Calculated properties

## post-reaction complex of the ligand exchange TaCl$_5$ + AlH$_3$ → TaHCl$_4$ + AlH$_2$Cl in the gas phase, singlet
ωB97X-D3(BJ) results
Cl-Al Mayer bond order (additional bond between the two reactants): 0.70
total Hirshfeld charge on the first reactant's atoms: -0.05 e